| formula | case | method | remark | result |
|---|---|---|---|---|
| bare WC(0001), ending in W | ordered monolayer of the carboxylic acid C9H18O2 (R-COOH → RCOO* + ½ H2, R = octyl) | BEEF-vdW on rev-vdW-DF2 geometries | this kind of calculation missed its lab check; at one density or more, a carboxylate has bent over, and binds through its carbon too | packing density with the lowest energy per molecule among 3.9, 4.55 and 5.47 5.47 molecules/nm² |
| Au(111) (clean surface) | ordered monolayer of the phosphonic acid C11H23O3P (R-PO(OH)2 → RPO3H* + ½ H2, R = undec-10-enyl) | r2SCAN+rVV10 on rev-vdW-DF2 geometries | this kind of calculation missed its lab check; without the herringbone reconstruction | packing density with the lowest energy per molecule among 3.43, 3.92 and 4.58 4.58 molecules/nm² |